| Compound | System | Method | Remark | Calculated band gap [eV] |
|---|---|---|---|---|
| 5-layer stack of WS2 in AbA CaC AcA CaC AcA stacking | sites labeled bottom to top, uppercase for anions and lowercase for cations | HSE06 on r2SCAN+rVV10 geometries | not checked against measurements | 1.69 |